First-principles data

With PBE, we obtain for substitutional Zn on the Ga site (ZnGa) (site 1 of 2) in trigonal Al1 Ga2 N6 Sc3 in P3m1 (1/6 substitution) a lattice constant a of 3.376 Å, a lattice constant c of 15.86 Å, a mean distance from the doped site to its 4 nearest neighbours of 2.076 Å and a change in volume per atom of 0.249 %.

In the lab, CoTi (Pm-3m) shows a = 2.994 Å (bcc, 298 K). Calculations on CsCl-type CoTi with PBE yield a lattice constant a of 2.982 Å.

With r2SCAN, we obtain for monoclinic Ag2 Cd3 Hg10 Te15 in C2 (pair in the middle configuration) a lattice constant a of 6.563 Å, a lattice constant b of 32.89 Å, a lattice constant c of 10.16 Å and a shortest distance between the two Ag atoms of 6.535 Å.

Calculations on RuPt4 in I4/mmm with PBE yield a lattice constant a of 2.765 Å and a lattice constant c of 19.86 Å.